DFT results

TaMoS$_{2}$Se$_{2}$ in No. 156, Nb atom occupying a Ta lattice site, substitution level 1/4 / PBE+D3(BJ) (remark: doubtful) / density of states within about 0.4 eV of the Fermi energy: 0.360 states/eV per atom
BaCdPF(100) in No. 129, 6.6 Å thick film / r2SCAN+D3(BJ) / conduction band minimum below the vacuum level: 2.73 eV
In3GaAl4P6As2 in Cm / PET-OMAD-S (machine-learned potential) / bulk modulus K: 71 GPa
Ga$_{2}$Te$_{5}$(100) in No. 87, 7.9 Å thick film / DFT-PBE / valence band maximum below the vacuum level: 5.13 eV
CoPtSi$_{2}$(010) in No. 26, 5.9 Å thick film / DFT-PBE / work function Φ: 4.54 eV
FeTi$_{2}$S$_{2}$Se$_{2}$(110) in No. 12, 9.7 Å thick film / DFT-PBEsol (remark: doubtful) / work function Φ: 4.81 eV
TaWN$_{2}$(100) in No. 44, 5.8 Å thick film / DFT-PBE / density of states within about 0.2 eV of the Fermi energy: 0.616 states/eV per atom
GeSb$_{2}$Te$_{4}$ in No. 160, free-standing 2D crystal, 1 monolayer / r2SCAN+rVV10 / cleaving energy: 0.34 J m⁻²
TaPt3SSe7 in P3m1, neutral Pt vacancy (site 2 of 3), 36-atom cell, from the pure elements / PBE+D3(BJ) / ΔE$_{f}$: 3.20 eV
LuGaAl2O6 in R3 / MACE-MPA-0 (machine-learned potential) / bulk modulus K: 192 GPa
Sb$_{2}$Se$_{2}$Te in No. 166, free-standing 2D crystal, 2L / PBE+D3(BJ) / cleaving energy: 0.43 J m⁻²
Cd$_{2}$HgS$_{2}$Te(11-20) in No. 156, 4.3 Å thick film / PW91 / valence band maximum below the vacuum level: 5.69 eV
MgCd$_{2}$ZnS$_{4}$(11-20) in No. 156, 10.0 Å thick film / HSE06@PBE / conduction band minimum below the vacuum level: 3.60 eV
BiSb3SeTe5, neutral Te vacancy (site 2 of 5) in a sheet, 20-atom cell / DFT (LDA) (remark: doubtful) / valence band maximum below the vacuum level: 4.84 eV
β-BeO(001), 6.7 Å thick film / DFT-PBEsol / E$_{surf}$: 1.92 J m⁻²
CoNi3B2 in Fmm2, (110) surface, 5.4 Å film / DFT-PBE / work function Φ: 4.81 eV